{"compound": "molybdenum disilicide", "space_group": "I4/mmm, #139", "system": "substitutional Mn on the Si site", "method": "RPBE", "on-site magnetic moment of the Mn point defect, component along the net moment of the supercell [μB]": 3.50}
{"compound": "P42/nmc tetragonal Hf0.5Zr0.5O2, Y on 6.25% of cation sites, compensating O vacancies on 1.56% of O sites", "system": "epitaxially strained to the (001) plane of the polar phase at +3% biaxial strain, in its own lowest-energy orientation, single Hf15Zr15Y2O63 SQS", "method": "GGA-PBEsol", "remark": "not checked against measurements; the tetragonal cell is distorted, and is tetragonal only on average", "calculated energy band gap (counting any defect levels) [eV]": 4.19}
{"compound": "tantalum hemicarbide", "space_group": "P-3m1, #164", "system": "substitutional Co on the Ta site", "method": "optB86b-vdW on r2SCAN geometries", "remark": "not checked against measurements", "solution energy of Co relative to bulk Co and bulk Ta [eV]": 2.51}
{"compound": "the reaction CHNH* → HCN* + H* on Sc/Si-terminated ScSi(010) (axes c < a < b)", "method": "rev-vdW-DF2", "N–H distance in the transition state, breaking bond [Å]": 1.40, "imaginary frequency of the transition state (magnitude, rigid slab) [cm^-1]": 1179, "q_Bader(ads) at the TS [e]": -1.19, "E_ZPE(TS) − E_ZPE(IS) [eV]": -0.17}
{"compound": "(111) surface of TiN with a full oxygen overlayer where the next nitrogen layer would lie and hydrogen on every third oxygen atom", "system": "surface Ti atom (bonded to 3 O, and to 3 F and Mo of the adsorbate; 1.0 Å above the adsorbate-free surface's top heavy atom) beside intact adsorbed MoF6, coverage = 1.08/nm2", "method": "r2SCAN ΔSCF on r2SCAN+rVV10 geometries", "remark": "its lab check passed, but had no case like this; an idealized termination; may be in another magnetic state; a bond of the surface opens", "Ti 2p3/2 relative binding energy (substrate line set to zero) [eV]": -0.05, "Ti 2p3/2 initial-state shift vs. the substrate line [eV]": 1.08, "core-hole screening contribution to the Ti 2p3/2 BE shift relative to the substrate signal [eV]": -1.13}
{"compound": "IGZO", "space_group": "P2/m, #10", "system": "defect pair of substitutional N on the O site and an O-site vacancy, no cation disorder, lowest-energy defect geometry at each charge", "method": "HSE", "remark": "its two charges lie on unlike sites or axes; not checked against measurements", "defect level E(+1/-1) − E_v, hydrostatic strain with ΔV/V₀ = -1.5% [eV]": 2.835, "defect level E(+1/-1) − E_v, hydrostatic strain with ΔV/V₀ = +1.5% [eV]": 2.939, "thermodynamic transition level ε(+1/-1) relative to the valence band maximum under -2% biaxial strain in the (001) plane [eV]": 2.734, "CTL (+1/-1) referenced to the valence band edge at -1% strain, uniaxial loading along [100] [eV]": 2.842, "CTL (+1/-1) referenced to the valence band edge at +1% strain, uniaxial loading along [100] [eV]": 2.936}
{"compound": "gas-phase reaction BH2(NHMe) → BH3 + HN=CH2", "method": "r2SCAN-D4//PBE0-D3(BJ)", "remark": "not checked against measurements; the saddle lies below the separated products", "Δ‡H at 298 K (one step) [kJ/mol]": 227.3}
{"compound": "amorphous Ta2O5 with 4.7×10¹⁴ OH/cm²", "system": "MoCl5 adsorbed, slab cell with a surface area of 1.27 nm²", "method": "transition-state theory on r2SCAN+rVV10", "remark": "not checked against measurements; includes a surface proton's move; one patch of a glass that a learned potential made; the slab has a lower form", "molecular desorption activation energy from the local Arrhenius slope at 250 °C [eV]": 2.45, "log10 of the desorption prefactor of the molecularly adsorbed species in s⁻¹ at 250 °C": 18.1, "log10 k_des (k_des in s⁻¹) for desorption of the intact molecule at 150 °C": -11.1, "log10 k_des (k_des in s⁻¹) for desorption of the intact molecule at 250 °C": -5.5, "log10 k_des (k_des in s⁻¹) for desorption of the intact molecule at 350 °C": -1.7, "log10 k_des (k_des in s⁻¹) for desorption of the intact molecule at 450 °C": 1.0}